Simulation summary

According to r2SCAN, interstitial O atom in the vicinity of the a-Al₂O₃/a-SiO₂ interface (inside the amorphous SiO₂ film, 0.1 Å off interface 2, +1 state bonded to 1 aluminum and 1 oxygen, -2 state bonded to 3 aluminum) (remark: one site in one model; the same calculation in HSE06 missed its lab check) has a spacing of the (q/q−1) and (q+1/q) charge transition levels, U_eff = ε(q/q−1) − ε(q+1/q), at q = -1 of -0.14 eV.